cubic cobalt monosilicide (CoSi) (F$\bar{4}$3m) | LDA | calculated band gap 0.00 eV